inverse perovskite Sr3SnO by r2SCAN -> cell volume per atom 27.3 Å³ per atom
KP3 [I4/mcm] by TM -> cell volume per atom 28.8 Å³ per atom